Calculated properties

triclinic C<sub>7</sub>H<sub>11</sub>Cl<sub>3</sub>O (P-1, triclinic) / r2SCAN+rVV10 / average net Bader charge per C atom: 0.19 e / average net Bader charge per H atom: 0.04 e / average net Bader charge per O atom: -1.21 e / average net Bader charge per Cl atom: -0.19 e
monoclinic In<sub>3</sub>AgBa<sub>3</sub> (C2/m, monoclinic) / r2SCAN / average net Bader charge per Ba atom: 1.15 e / average net Bader charge per Ag atom: -0.74 e / average net Bader charge per In atom: -0.90 e
cubic GaIrFeNb (F-43m, cubic) / r2SCAN / average net Bader charge per Nb atom: 1.27 e / average net Bader charge per Fe atom: 0.01 e / average net Bader charge per Ir atom: -1.56 e / average net Bader charge per Ga atom: 0.29 e
tetragonal Co<sub>2</sub>ScGe<sub>2</sub> (I4/mmm, tetragonal) / r2SCAN / average net Bader charge per Sc atom: 1.62 e / average net Bader charge per Co atom: -0.28 e / average net Bader charge per Ge atom: -0.53 e
K3SiSe3 (C2/m) / r2SCAN+rVV10 / average net Bader charge per K atom: 0.80 e / average net Bader charge per Si atom: 1.66 e / average net Bader charge per Se atom: -1.36 e
orthorhombic Fe<sub>2</sub>YAsN (Cmcm, orthorhombic) / r2SCAN / average net Bader charge per Y atom: 1.87 e / average net Bader charge per Fe atom: 0.48 e / average net Bader charge per As atom: -1.11 e / average net Bader charge per N atom: -1.73 e
Rb3Y2SbTe6 (C2/m) / r2SCAN+rVV10 / average net Bader charge per Rb atom: 0.77 e / average net Bader charge per Y atom: 1.88 e / average net Bader charge per Sb atom: 0.77 e / average net Bader charge per Te atom: -1.14 e
rhombohedral Pd<sub>8</sub>YSr<sub>3</sub> (R3m, rhombohedral) / r2SCAN / average net Bader charge per Sr atom: 1.31 e / average net Bader charge per Y atom: 1.72 e / average net Bader charge per Pd atom: -0.71 e
cubic NiFeZrSc (F-43m, cubic) / r2SCAN / average net Bader charge per Sc atom: 1.46 e / average net Bader charge per Zr atom: 1.28 e / average net Bader charge per Fe atom: -1.30 e / average net Bader charge per Ni atom: -1.44 e
TaRhGa (P-62m) / r2SCAN / average net Bader charge per Ta atom: 1.16 e / average net Bader charge per Rh atom: -1.12 e / average net Bader charge per Ga atom: -0.03 e
orthorhombic IrNi<sub>2</sub>Mg (Cmmm, orthorhombic) / r2SCAN / average net Bader charge per Mg atom: 1.58 e / average net Bader charge per Ni atom: -0.37 e / average net Bader charge per Ir atom: -0.84 e
tetragonal GaPt<sub>7</sub>Ca<sub>2</sub>As<sub>3</sub> (I-4m2, tetragonal) / r2SCAN / average net Bader charge per Ca atom: 1.46 e / average net Bader charge per Pt atom: -0.54 e / average net Bader charge per Ga atom: 0.98 e / average net Bader charge per As atom: -0.04 e
rhombohedral Zn<sub>16</sub>PtY<sub>2</sub> (R3m, rhombohedral) / r2SCAN / average net Bader charge per Y atom: 1.65 e / average net Bader charge per Pt atom: -1.20 e / average net Bader charge per Zn atom: -0.13 e
tetragonal Rh<sub>2</sub>PrB<sub>2</sub>C (I4/mmm, tetragonal) / r2SCAN / average net Bader charge per Pr atom: 1.78 e / average net Bader charge per Rh atom: -0.46 e / average net Bader charge per B atom: 0.75 e / average net Bader charge per C atom: -2.34 e
cubic GaZnYCa (F-43m, cubic) / r2SCAN / average net Bader charge per Ca atom: 1.30 e / average net Bader charge per Y atom: 1.47 e / average net Bader charge per Zn atom: -1.11 e / average net Bader charge per Ga atom: -1.66 e
Tl2PdI2Br2 (Pmm2) / r2SCAN+rVV10 / average net Bader charge per Tl atom: 0.66 e / average net Bader charge per Pd atom: 0.30 e / average net Bader charge per I atom: -0.31 e / average net Bader charge per Br atom: -0.50 e